First-principles data

Formula & Case & Method & Remark & Adsorption energy before reaction (negative if bound) [eV] & Reaction energy (from the separated reactants to the separated products) [eV] & Reaction energy (from the separated reactants to the separated products, at the best site found) [eV] & Reaction energy (from the separated reactants to the adsorbed products, before desorption) [eV] & Desorption energy of the gaseous product [eV] \\
\hline
α-cristobalite SiO2(101) with 4.9 single silanols per nm² & reaction O-H* + Ti(OtBu)4 → O-Ti(OtBu)3* + tBuOH (first ligand exchange), 1.63 nm² cell & rev-vdW-DF2//r2SCAN+rVV10 & not checked against measurements & -1.21 & -0.98 & -1.07 & -0.81 & -0.18 \\